## Zr3Pt4Sb4 [I-42m]
r2SCAN results
D_calc: 10.03 g/cm3
cohesive energy of the solid: 5.56 eV atom⁻¹

## irarsite (IrAsS) [P213]
vdW-DF3-opt2 results
formation energy per atom: -0.6 eV atom⁻¹

## Ni2Al [P2/m]
r2SCAN results
V/N: 11 Å^3/atom

## K3Ag(CN)3 [P-1]
r2SCAN results
magnetic moment: 0.0 μB per atom